Computed values

HSE06@PBE gives a substitutional gallium impurity at the aluminum site (4-fold site) in trigonal Al2CS (space group P3m1) (1 in 18) a theoretical maximum gap around the Fermi energy of 2.593 eV and a theoretical energy gap between occupied and unoccupied states of 2.593 eV.
DFT (PBE) gives a substitutional mercury impurity at the aluminum site in rhombohedral aluminum indium gallium oxide (AlInGa2O6) (space group R3) (1 in 4) (remark: doubtful: it includes the strain energy of another functional's geometry) a substitution energy E_sub of 9.03 eV.
DFT (PBEsol) predicts that the (10-10) face of rhombohedral hafnium zirconium carbide (HfZrC2) (space group R-3m) (3.8 Å film) has a theoretical energy band gap of 0.38 eV.
revPBE gives the (110) surface of SrPdCdGa2 (space group P4/nmm) (8.8 Å film) (remark: doubtful: it includes the strain energy of another functional's geometry) a surface energy of 0.78 J m-2.
DFT (PBE) predicts that ZrTi3O8 (space group C222) has a unit-cell edge length a of 5.448 Å, a length of lattice vector b of 10.03 Å, a cell length c of 5.456 Å, a crystallographic density Dx of 4.042 g cm⁻³, a mean nearest-neighbour (NN) spacing of 1.956 Å and an average distance between Ti and its 6 nearest neighbours of 1.980 Å.
DFT (PBEsol) gives monoclinic Te11Se (space group C2) a minimum distance between any two atoms of 2.700 Å.
HSE06@PBE predicts that Hf2ZrSe6 (space group P-3m1) has a theoretical maximum gap around the Fermi energy of 0.935 eV and a theoretical energy gap between occupied and unoccupied states of 0.935 eV.
DFT (PBE) predicts that a substitutional antimony impurity at the bismuth site (site 6 of 6) in triclinic GaAlBi2 intermetallic (space group P1) (1 in 12) has a unit-cell edge length a of 4.537 Å, a length of lattice vector b of 7.455 Å, a cell length c of 11.98 Å, a mean distance between the dopant and its 4 nearest neighbours of 2.724 Å and a relative variation of the volume per atom of -0.877 %.
PBE+D3(BJ) predicts that a two-dimensional structure of rhombohedral CuScAsCl (space group R3m) (2 layers) has a mean nearest-neighbour (NN) spacing of 2.465 Å, a thickness t measured between outermost atomic centres of 11.00 Å and an average interlayer spacing of 7.016 Å.
PBE+D3(BJ) gives a two-dimensional structure of trigonal ZrMoTeO8 (space group P3m1) (2 layers) (remark: doubtful) an effective mass of electrons of 3.35 m_e.
MACE-MPA-0 (machine-learned potential) predicts that monoclinic Y2Sc2AlInN6 (space group P2/m) has a Hill shear modulus of 108.0 GPa, an E_VRH of 270.2 GPa, a largest normal-mode wavenumber at the simulation cell's Brillouin-zone center of 628.0 cm^-1, a Poisson's ratio (Voigt–Reuss–Hill average) of 0.252, a longitudinal acoustic velocity (polycrystalline average) of 7.694 km s⁻¹ and a polycrystalline transverse sound velocity of 4.433 km s⁻¹.
DFT (LDA) gives a neutral Sn vacancy (site 1 of 3) in Sn3Ge2SiN8 (space group Pm) (28-atom cell, from the pure elements) (remark: doubtful: it includes the strain energy of another functional's geometry) a ΔEf of 8.73 eV.
DFT (PBE) predicts that trigonal In2AsSb (space group P3m1) has a unit-cell edge length a of 4.522 Å and a cell length c of 7.441 Å.
DFT (LDA) gives the (010) surface of LiBO2 (space group P21/c) (10.9 Å film) (remark: doubtful: it includes the strain energy of another functional's geometry) a surface energy of 0.72 J m-2.
rev-vdW-DF2 gives a two-dimensional structure of hexagonal BN (space group P-6m2) (1 layer) a cleaving energy of 0.34 J m-2.
vdW-DF-C09 gives a substitutional bismuth impurity at the tellurium site in trigonal Mo2S2SeTe (space group P3m1) (1 in 4) a substitution energy E_sub of 1.17 eV.
SevenNet-l3i5 (machine-learned potential) predicts that Sr2NbTiO6 (space group P4/mmm) has a volume of 13.0 Å3/atom.
DFT (LDA) gives a neutral tellurium-on-indium antisite in chalcopyrite LiInTe2 (32-atom cell, from the pure elements) (remark: doubtful: it includes the strain energy of another functional's geometry) a ΔEf of 2.38 eV.
DFT (r2SCAN) predicts that a substitutional indium impurity at the germanium site in tetragonal yttrium cobalt germanide (YCo2Ge2) (space group I4/mmm) (1 in 10) (remark: doubtful: the average over energy may be far from the value at the Fermi level itself, and can even change the other way) has an electronic density of states near the Fermi level (within about 0.4 eV) of 0.573 states/eV per atom.
DFT (LDA) predicts that the (100) face of tetragonal KIn4 intermetallic (space group I4/mmm) (9.9 Å film) has a WF of 3.71 eV.
DFT (PBE) gives a two-dimensional structure of orthorhombic GeS (space group Pnma) (4 layers) (remark: doubtful) an effective mass of electrons of 0.31 m_e.
HSE06@PBE gives a substitutional tellurium impurity at the selenium site (site 1 of 3) in trigonal WMoSSe3 (space group P3m1) (1 in 12) a theoretical maximum gap around the Fermi energy of 1.185 eV and a theoretical energy gap between occupied and unoccupied states of 1.185 eV.
DFT (r2SCAN) predicts that a neutral barium vacancy in hexagonal BaAu2 intermetallic (space group P6/mmm) (36-atom cell, Ba-rich) has a ΔEf of 3.45 eV.
PET-MAD-S 1.6 (machine-learned potential) predicts that monoclinic Y3ScGaInN6 (space group Cm) has a bulk modulus B0 of 163 GPa.